Crystal, Symmetry, Case, Theory, Remark, Substitution energy E_sub [eV]
CaPd₃Si₂, Imm2, "As substituting for Si (site 2 of 2), 1/12 substitution", HSE06 hybrid DFT, -, 0.5
La₂Pd₃AgGe₄, C222, "Si substituting for Ge (site 1 of 3), 1/12 substitution", MACE-MPA-0 (machine-learned potential), -, -0.1
Mg₂ScNbO₆, R3, "Hf substituting for Nb, 1/4 substitution", MACE-MPA-0+D3(BJ) (machine-learned potential), -, -1.4
Cu2ZnGeTe4, I-42m, "Co substituting for Cu, 1 in 8", r2SCAN meta-GGA, doubtful, 0.6
Mn₂CoPtNi₂Al₂, P4̄m2, "Cd substituting for Mn, 1/8 substitution", SevenNet-l3i5 (machine-learned potential), -, 1.4
Hf₃CrAl₂C₂, P3m1, "N substituting for C (next to 3 Cr and 3 Hf), 1/8 substitution", r2SCAN meta-GGA, -, -1.5
Ga₇Te₁₀, R32, "Pt substituting for Te (site 3 of 5), 1/20 substitution", HSE06 hybrid DFT, -, 0.7
Hf3TiO8, Pm, "Zr substituting for Hf (site 3 of 3), 1 in 12", r2SCAN meta-GGA, doubtful: two programs disagree under PBEsol, 0.1
Fe₄TiSi₃, P4/mmm, "Sn substituting for Si (site 1 of 3), 1/12 substitution", optB88-vdW, doubtful: it includes the strain energy of another functional's geometry, 2.6
NbRh, P2/m, "Au substituting for Rh (site 2 of 2), 1 in 12", r²SCAN+SOC, -, 0.4
chalcopyrite-type zinc tin antimonide, -, "Be substituting for Zn, 1/8 substitution", SevenNet-l3i5 (machine-learned potential), -, 0.5
C15 NbCr₂, Fd3̄m, "Na substituting for Nb, 1/8 substitution", DFT (PBEsol), -, 3.7
IrAl6Si2, P31m, "Ru substituting for Ir, 1 in 6", PET-OMAD-S (machine-learned potential), -, 0.6
Föppl-structure lithium peroxide, -, "Ta substituting for Li (site 2 of 2), 1/16 substitution", SCAN+rVV10, doubtful: it includes the strain energy of another functional's geometry, -6.6
Mg₉LaSc₂, C2/m, "Zr substituting for Sc, 1/6 substitution", SevenNet-0 (machine-learned potential), -, 0.5
Al₅BN₃As₃, P3m1, "Si substituting for As (site 3 of 3), 1/12 substitution", DFT-LDA, doubtful: it includes the strain energy of another functional's geometry, 0.8
LaScB₂O₆, R3̄, "Ba substituting for La, 1/4 substitution", r2SCAN meta-GGA, -, 4.3
BaNiO3, P63mc, "Zn substituting for Ni, 1 in 6", r2SCAN meta-GGA, doubtful: it includes the strain energy of another functional's geometry, 2.0
Ta₃MoS₆Se₂, Imm2, "N substituting for S (site 2 of 3), 1/12 substitution", PET-MAD-S 1.6 (machine-learned potential), doubtful: it includes the strain energy of another functional's geometry, 1.3
Ba₂Mg₃Si₄, P1̄, "Sr substituting for Ba (14-fold site), 1/8 substitution", HSE06 hybrid DFT, -, 0.2
3R-YCuO₂, -, "Lu substituting for Y, 1/7 substitution", SCAN, doubtful: it includes the strain energy of another functional's geometry, 0.3
Nb₃Mn₂Ru, P4/mmm, "Hf substituting for Nb (next to 8 Mn and 6 Nb), 1/12 substitution", PET-OMAD-S (machine-learned potential), -, -0.5
ilmenite-type ZnGeO3, R-3, "Cr substituting for Ge, 1 in 8", DFT (PBEsol), -, 0.0
La₄AgGa, P4/mcc, "Hf substituting for La, 1/16 substitution", DFT (PBEsol), -, 0.8